Simulation summary

Task: estimate the PET-OMat-S (machine-learned potential) result for Ga substituting for Ge (3-fold site) in SnGe2SeTe2 [P3m1] (1 in 8).
Answer: ΔE_sub -0.23 eV

Task: estimate the MACE-MPA-0 (machine-learned potential) result for O substituting for P in Cu2HfP2 [P-3m1] (1 in 12).
Answer: ΔE_sub -1.54 eV